DFT results

| Crystal | Space group | Theory | Remark | Computed band gap [eV] | measured |
|---|---|---|---|---|---|
| Tl3AsSe3 | No. 160 | DD-RSH-CAM with spin-orbit coupling | - | 0.90 | band gap = 1.3 eV |
| Sr3Y8CrF32 | No. 8 | r2SCAN0 | - | 6.70 | - |
| La2SnS5 | No. 55 | r2SCAN+rVV10 | - | 0.17 | - |
| beta-GaSe | P63/mmc | HSE06 | - | 1.81 | band gap = 2.09 eV (hexagonal) |
| Mn3Co2As5 | R-3m | r²SCAN | - | 0.00 | - |
| InCrNbO7 | No. 148 | DD-r2SCANH with spin-orbit coupling | - | 4.43 | - |
| HfTi4O10 | No. 113 | r2SCAN+U | - | 2.53 | - |
| Li9WN5 | I-4 | DD-RSH-CAM with spin-orbit coupling | - | 4.58 | - |
| MgGe2Te3 | No. 164 | r2SCAN+rVV10 | - | 0.35 | - |
| CaGa2O4 | Pna21 | HSE06 | - | 4.86 | - |
| FeTaSb7(BF4)7F36 | No. 6 | HSE06 | - | 5.13 | - |
| B14As3P11 | No. 5 | HSE06 with spin-orbit coupling | - | 1.87 | - |
| Ca3Au2O4 | No. 12 | HSE06 | - | 3.49 | - |
| Sm2MgHfO6 | No. 14 | HSE06 | 4f levels left out | 6.23 | - |
| NaBaH3 | No. 62 | r²SCAN | - | 3.08 | - |
| TiVO3 | No. 148 | r2SCAN+U | - | 1.04 | - |
| Bi7SnSi5O20(AsO4) | No. 1 | HSE06 | - | 3.68 | - |
| PdPtSi2 | No. 11 | r²SCAN | - | 0.00 | - |
| CaSn3O7 | No. 2 | HSE06 | - | 2.99 | - |
| Sr16YHf7O32 | No. 6 | PBE0 | - | 2.53 | - |
| Sr5Ir4As4Br2F4 | No. 139 | r²SCAN | - | 0.00 | - |
| In15Sn16SbO56 | No. 166 | HSE06 | - | 1.66 | - |
| LaLuSi2Se6 | No. 146 | DD-RSH-CAM with spin-orbit coupling | - | 2.56 | - |
| Dy15Mg2I15Cl32 | No. 1 | HSE06 | 4f levels left out | 2.85 | - |
| InAlS3 | No. 169 | HSE06 | - | 2.86 | - |
| Ba3In(BO3)3 | No. 148 | HSE06 | - | 5.45 | - |
| Ba7Ca8ZnO16 | No. 4 | r2SCAN0 | - | 5.14 | - |
| Na4MgAl2GeO8 | No. 7 | HSE06 | - | 5.10 | - |
| CsKAl6O4N4 | No. 113 | HSE06 | - | 3.28 | - |
| TlAu8In7Se16 | P-4 | HSEsol | - | 2.10 | - |
| Ge4TeSe3 | Pmn21 | HSE06 with spin-orbit coupling | - | 0.82 | - |
| NbMo2O8 | P21/m | r2SCAN+rVV10 | - | 0.00 | - |